Calculated properties

| Crystal | Symmetry | Method | Cell volume per atom [Å^3/atom] |
|---|---|---|---|
| Pb2ZnSe3 | I4/mmm | rev-vdW-DF2 | 26.5 |